First-principles data

Q: What does r²SCAN+rVV10 give for C6H9N3OS (P21/c)?
A: The splitting of the top two valence bands is 0.00 eV.

Q: What does r2SCAN meta-GGA give for Ti₆CoAl₂ (P6̄2m)?
A: The average Bader charge of Ti is 0.89 e, the average Bader charge of Co is -2.26 e and the average Bader charge of Al is -1.53 e.

Q: What does r²SCAN+SOC give for TiO(SeO4) (C2/c)?
A: The spin splitting of the valence band is 0.00 meV, the valence-band spin-splitting constant is 0.00 eV Å, the SOC-induced conduction-band spin splitting is 0.00 meV and the conduction band spin splitting parameter αc is 0.00 eV Å.

Task: estimate the r2SCAN meta-GGA result for Sc₆Co₂Pt (Immm).
Answer: average volume per atom 19 Å³/atom